We ran PBEsol on HSE06 geometries on a lattice vacancy next to substitutional Si in diamond (C) (charge state 0, total spin 1, approximate point group D3d) (remark: such values missed their lab check; not corrected for spin contamination) and found that its electron spin dipole-dipole part of the fine-structure parameter D is 646 MHz and its magnitude of the zero-field splitting parameter E (spin-spin contribution only) is 0.00 MHz. When a surface O atom (bonded to 2 Hf, and to C of the adsorbate; level with the adsorbate-free surface's top heavy atom) beside intact adsorbed acetone on HfO$_2$($\bar{1}$11) (monoclinic, clean surface) (surface coverage 0.76 nm⁻²) is calculated with r2SCAN+rVV10 (remark: a bond of the surface opens), the shortest O-Hf bond distance is 2.14 Å, the largest bond length d(O–Hf) is 2.21 Å and the bond length between surface O and adsorbate C is 1.47 Å. When a Cl atom (bonded to Sn; Cl-Sn 2.33 Å; one of 3 alike) of intact adsorbed SnCl4 on Si(100)-(2×1), with one OH and one H on each dimer, and every OH on the same side of the row (coverage 0.85 per nm²) is calculated with HSE06 ΔSCF on r2SCAN+rVV10 geometries (remark: its lab check passed, but had no case like this; the surface is metastable, as it has a lower form; at best metastable, as a reacted form is lower; less sure, as electrons probably drifted into a level that the hole pulls down), the BE(Cl 2p3/2) relative to E$_{vac}$ of the surface prior to adsorption (single-line experimental calibration) is 203.94 eV. When ferroelectric t-PbTiO$_3$(001) (P4mm) between (001)-oriented gold plates with no voltage across them (17-cation-plane film with TiO$_2$ termination, fcc Au electrodes coherently strained to the film, sharp interfaces, single domain) is calculated with TASK on r2SCAN+rVV10 geometries (remark: the same calculation in r2SCAN+rVV10 missed its lab check; the electrode is strained by up to 5.7%; sensitive to the k-mesh; a band edge is near the Fermi level in r2SCAN+rVV10, so carriers may spill into the film; includes any change in the interface's bonding), the change in electron barrier height on polarisation reversal (pointing away from the electrode minus towards it) is 1.06 eV. When a shorted capacitor of polar (Pca21) ZrO2 (111) between Ru(0001) electrodes (6 cation planes thick, hcp Ru strained to fit the film, abrupt single-domain model, polarization counted from cubic fluorite, with 1/2 O added for each outermost cation at its top interface, at the top electrode) is calculated with TASK on r2SCAN+rVV10 geometries (remark: the same calculation in r2SCAN+rVV10 missed its lab check; includes any change in the interface's bonding), the change in electron barrier height on polarisation reversal (pointing away from the electrode minus towards it) is -0.10 eV. When an interstitial F atom next to an Al substitutional on Si in α-quartz SiO$_2$ (P3$_2$21) (net magnetization 0 μB (q = 0), 1 μB (q = -1)) is calculated with HISS (remark: the same atoms are lower as another defect; a lower electronic state was found; such values missed their lab check), the vertical photoluminescence energy for electron capture at charge 0 is 0.60 eV and the optical ionization energy (vertical) for hole detrapping from charge 0 is 8.38 eV. When a Sb substitutional on Y in cubic Y$_2$O$_3$ (Ia$\bar{3}$) (6-fold O-coordinated Y site, mean distance 2.28 Å, total magnetic moment 1 μB for q = -3 and 0 μB for q = -4) is calculated with r2SCAN (remark: it has rearranged away from the named sites; one charge is never the lowest (negative U); the same atoms are lower as another defect; such values missed their lab check), the lattice relaxation energy in charge state -3, starting from the relaxed structure of charge state -4 is 0.97 eV, the Huang–Rhys factor in charge state -3, starting from the geometry of charge state -4 is 33, the effective phonon frequency ħΩ for charge state -3 in the -3/-4 configuration coordinate diagram is 23 meV, the lattice relaxation energy in charge state -4, starting from the relaxed structure of charge state -3 is 1.00 eV, the Huang–Rhys factor in charge state -4, starting from the geometry of charge state -3 is 31 and the effective phonon frequency ħΩ for charge state -4 in the -3/-4 configuration coordinate diagram is 26 meV. When the reaction Rh(C2H4)2(Cp)* → Rh(cyclo[CCHCHCHCH])(C2H4)2* + H* on Rh(211) precovered with 1.7 (Cp) per nm² (supercell area of 1.78 nm²) is calculated with harmonic transition-state theory on optB88-vdW//rev-vdW-DF2 (remark: the same calculation in rev-vdW-DF2 missed its lab check on clean surfaces' barriers; the layer rearranges into a higher form than its reference, and a lower one may exist; the search may have missed a lower arrangement of the layer; may be too fast, as any rise to the separated fragments isn't counted), the log10 of the reactive sticking probability at 300 °C, assuming no blocking by the layer is 0.0. When one N2 molecule in amorphous phase of GeO$_2$ (at one cell's bottleneck, in a ring of 8 Ge and 8 O atoms, centred 1.38 Å from the nearest atom of the undisturbed glass, closest contact N to O 2.63 Å, at the transition state) is calculated with r2SCAN+rVV10 (remark: a learned potential made the glass; bonds of the glass change), the harmonic vibrational frequency of the guest's highest mode with the glass atoms frozen is 2490 1/cm, the 2nd highest harmonic frequency of the guest (host atoms fixed) is 250 1/cm, the 3rd highest harmonic frequency of the guest (host atoms fixed) is 200 1/cm, the guest harm. vib. freq. (4th highest, glass fixed) is 180 1/cm and the guest harm. vib. freq. (5th highest, glass fixed) is 160 1/cm. When Co at the Σ3 (112)[1-10] symmetric tilt grain boundary in fcc Cu (substituting for Cu, 1.6 solute atoms per nm²) is calculated with r2SCAN (remark: the solute's site lies off the boundary plane), the nearest-neighbour Co–Cu spacing (minimum) is 2.47 Å, the Q$_{Bader}$ of solute Co is 0.22 e, the solute-induced expansion normal to the boundary (relative to the clean boundary) is 0.01 Å and the μ(Co solute) is 1.87 Bohr magnetons. When the reactant complex of the gas-phase abstraction Pt(CH3)3Cp + Cl → Pt(CH2)(CH3)2Cp + HCl (multiplicity: doublet) is calculated with ωB97X-D3(BJ), the entropy with respect to the infinitely separated reactants (298 K, 1 bar) is -116.3 J/(mol K), the Pt–Cl distance for the extra bond between the two reactants is 2.39 Å, the order of the additional platinum-chlorine bond between the two reacting species from Mayer analysis is 0.68, the sum of Hirshfeld atomic charges Σq over the fragment from reactant 1 is 0.41 e and the total spin population on the atoms of the first reactant is 1.00. When the reaction Si3H8* → SiH3SiH2* + SiH3* on Co/Si-terminated CoSi(100) precovered with 1.9 (EtCp) per nm² (1.56 nm² cell) is calculated with harmonic transition-state theory on r2SCAN+rVV10//rev-vdW-DF2 (remark: the same calculation in rev-vdW-DF2 missed its lab check on clean surfaces' barriers; it may split as it lands; the slab's lower magnetic state isn't used), the log10(k$_f$/s⁻¹) at 200 °C is 7.3, the log10(k$_f$/s⁻¹) at 300 °C is 8.2 and the log10(k$_f$/s⁻¹) at 400 °C is 8.9. When Zr(NEtMe)4 adsorbed on Ge(100)-(2×1), with one H on each dimer atom (coverage 0.39 × 10¹⁴ cm⁻², molecular state) is calculated with rev-vdW-DF2//r2SCAN+rVV10 (remark: not checked against measurements), the adsorption energy, defined as E(adsorbate/surface) − E(surface) − E(free adsorbate) is -0.64 eV. We ran rev-vdW-DF2 on the band of the bend of OH bonded to two La (mixed with the bend of OH bonded to three La; one mode per cell) at the reacting site after the step O-H* + HfCl4 → O-HfCl3* + HCl on hydroxylated hexagonal La$_2$O$_3$(0001) surface with 10.0 OH/nm² (1.2 nm² surface cell) (remark: such values missed their lab check in r2SCAN+rVV10; one of several forms of this termination; the product may have lower forms; less sure, as it couples to atoms that were held) and found that its harm. freq. is 486 1/cm. When the Al_Mo–Cl_Mo defect pair in cubic Mo (Im$\bar{3}$m) (108-site supercell, 5.13 Å apart on lattice sites 5.23 Å apart, no shared host neighbours) is calculated with PBEsol on rescaled r2SCAN geometries (remark: the same calculation in r2SCAN missed its lab check on indium's pairs in Cu and Ag; may not be converged with the k-mesh), the E$_b$ (positive if bound) is -0.007 eV. We ran DD-PBE0 on HSE06 geometries on a vacancy on the Ga sublattice next to a Se substitutional on As in ZB GaAs (charge 0, spin 1, about Cs symmetry, nucleus: As with 4 Ga at 2.45 to 2.47 Å, 4.06 Å from the atom with the most spin, mean of 2 alike) (remark: the ground state is unsure; the isotropic part lacks core polarization) and found that its Fermi contact hyperfine constant of ⁷⁵As is 5.54 MHz and its b(⁷⁵As) (anisotropic hf term, A∥ = a + 2b) is 8.44 MHz. We ran RPBE//rev-vdW-DF2 on the splitting of SiBr$_2$N(CH$_3$)$_2$* into N(CH$_3$)$_2$* and SiBr$_2$* on the Mo$_5$Si$_3$(110) surface with silicon as the outermost layer and found that its activation energy from the adsorbed reactant is 0.33 eV. We ran TASK on an O vacancy with added Cl near the interface of amorphous Al2O3 on amorphous SiO2 (0.6 Å into the amorphous Al2O3 from interface 1) (remark: one site in one model; includes a wider rearrangement of the stack; its depth differs with its charge; the same calculation in HSE06 missed its lab check) and found that its defect level (+1/-1) above E$_V$ of a-Al$_2$O$_3$ is 3.39 eV. We ran ωB97M-V//ωB97X-D3(BJ) on gaseous Mo(vtms)(CO)5 (name: pentacarbonyl(vinyltrimethylsilane)molybdenum) (remark: not checked against measurements) and found that its vertical ionization energy is 7.65 eV, its EA (adiabatic, anion made up of loosely associated fragments) is 0.72 eV and its vertical photodetachment energy of the anion (loosely associated fragments) is 1.99 eV. When the one-electron reduction of aqueous [Ru(C$_{10}$H$_{12}$N$_2$O$_8$)(H$_2$O)]⁻ to [Ru(C$_{10}$H$_{12}$N$_2$O$_8$)(H$_2$O)]²⁻ (ligand, in any protonation state: ethylenediaminetetraacetate) is calculated with r2SCAN-D4/SMD//B3LYP-D4 with 12 explicit outer waters (remark: the method's mean absolute error on like measurements is 0.30 V; a structure keeps a stray imaginary mode), the standard potential E° vs. SHE is -0.27 V. When a freestanding ($\bar{1}$11)-oriented monoclinic Hf$_{0.5}$Zr$_{0.5}$O$_2$ (P21/c) thin film with a thickness of 6 cation layers (Hf and Zr in alternate planes, bare, doped with 1 Ce for Hf per 44 Å² cell, dopants in the middle layers) is calculated with one-shot HSE06 on r2SCAN+rVV10 orbitals and geometries (remark: not checked against measurements; the k-mesh can miss a band edge), the surface ionization potential on the side where the vacuum level lies higher is 7.57 eV, the ionization energy (IE) on the side with the lower vacuum energy is 7.47 eV, the electron affinity referenced to the higher of the slab's two vacuum levels is 3.11 eV, the EA (lower-vacuum-level face) is 3.01 eV and the calculated band gap E$_g$ (counting any surface states) is 4.47 eV. We ran r2SCAN on a Ti substitutional on In next to a C substitutional on O in bixbyite In$_2$O$_3$ (charge state +2, C1 symmetry) and found that its carbon–oxygen bond distance in the defect center is 1.385 Å and its net integrated spin magnetization is 1 Bohr magnetons. When the gas-phase dissociative ionization e⁻ + MgPh2 → MgPh + Ph⁺ + 2 e⁻ is calculated with PBE0-D3(BJ)//ωB97X-D3(BJ) (remark: not checked against measurements), the thermodynamic threshold energy at 0 K is 11.12 eV. We ran RPBE on r2SCAN geometries on an interstitial Co atom in cubic Mo$_3$Si (Pm$\bar{3}$n) (remark: not checked against measurements) and found that its solution energy of Co relative to bulk Co is 4.29 eV. When one Pt adatom on TiN(111) fully covered with NH at the bulk-continuation N sites is calculated with r2SCAN+rVV10 (remark: this method missed its lab check on metal adatoms; a lower site may have been missed; an idealized termination; one such structure, met by chance), the free-atom-referenced adsorption energy once the atom has entered or restructured the surface is -2.818 eV. We ran HSE06 on a Ti substitutional on Si next to a C substitutional on Si in beta-Si$_3$N$_4$ (charge -1, spin 1/2, about Cs symmetry, nucleus: Si with 4 N at 1.71 to 1.73 Å, 3.15 Å from the atom with the most spin) (remark: the isotropic part lacks core polarization) and found that its ²⁹Si Fermi contact term is -7.59 MHz and its anisotropic ²⁹Si hyperfine constant b (A∥ = a + 2b) is -0.76 MHz. When ferroelectric t-PbTiO$_3$(001) (P4mm) between (001)-oriented platinum plates with no voltage across them (17-cation-plane film, TiO$_2$-ended, fcc Pt epitaxially strained to the film, abrupt interfaces, one polar domain, outermost cation layer at the top interface 100 % Al, positive bound charge at the top interface) is calculated with HSE06 band edges on the r2SCAN+rVV10 line-up (remark: this method missed its lab check; carriers spilled into the film in r2SCAN+rVV10, so barriers and fields reflect a pinned band edge, not the interface), the conduction-band offset from the electrode Fermi level (P away from the interface) is 1.25 eV, the electron injection barrier at the electrode to which the polarization points is 0.34 eV, the p-type Schottky barrier with polarisation pointing away from the interface is 1.66 eV and the Schottky barrier for holes Φ$_{Bp}$ (P toward the contact) is 2.57 eV. When GaAlAs2 (P-4m2) with Be on 3.12% of the Ga sites (3.4×10²⁰ cm⁻³) (ordered alloy, periodic array of neutral dopants, at the undoped r2SCAN lattice, no spin-orbit coupling) is calculated with r2SCAN (remark: the same calculation in HSE06 missed its lab check), the Burstein–Moss shift of the undoped host at the same hole concentration in the rigid-band approximation is 0.169 eV, the optical mass m$_{opt}$ of the pristine host in the rigid-band approximation (RBA) at equivalent hole doping is 0.467 m_0 and the rigid-band unscreened plasma energy of the pristine host at equal hole density is 1.00 eV. We ran HSE06 on r2SCAN+rVV10 geometries on antipolar Pbca-HfO$_2$ with 9.38% of the host cations replaced by aluminum and 9.38% by phosphorus (relaxed lattice parameters and positions (zero stress), one Hf$_{26}$Al$_3$P$_3$O$_{64}$ SQS, no configurational averaging) (remark: not checked against measurements) and found that its calculated band gap E$_g$ (counting any defect levels) is 5.35 eV. We ran HISS on a Si dangling bond (backed by two Si and one O) near the interface of HfO2 on Si(001) (0.4 Å into the Si from interface 1, the upper (001) face of Si against HfO2, total charge -1, reaction: Si-H + H in a bond of the channel → bare Si + H2) (remark: one path at one site in one model; the bonds that change differ from those named; the same calculation in HSE06 missed its lab check) and found that its energy of the initial state relative to the neutral dangling bond alone, H2 in the gas and an electron at the conduction edge of Si is -0.36 eV, its energy of the transition state relative to the neutral dangling bond alone, H2 in the gas and an electron at the conduction edge of Si is 0.95 eV and its energy of the final state relative to the neutral dangling bond alone, H2 in the gas and an electron at the conduction edge of Si is 0.29 eV. When the gas-phase dissociative electron attachment e⁻ + Ru(acac)2(cod) → Ru(acac)2⁻ + cod (acac: acetylacetonato, cod: 1,5-cyclooctadiene) is calculated with PBE0-D3(BJ)//ωB97X-D3(BJ) (remark: not checked against measurements), the thermodynamic threshold energy at 0 K is 1.13 eV. When a single Ni atom adsorbed on the Ag(111) surface at a biaxial tensile strain of 1.5% is calculated with transition-state theory on PBEsol with r2SCAN+rVV10's prefactor (remark: not checked against measurements; only a scale, as the barrier is under 3 kT), the hopping rate per path in the easiest direction at 25 °C is 1e+11 s⁻¹, the hopping rate per path in the easiest direction at 100 °C is 1.9e+11 s⁻¹, the hopping rate per path in the easiest direction at 250 °C is 3.8e+11 s⁻¹ and the hopping rate per path in the easiest direction at 400 °C is 5.5e+11 s⁻¹.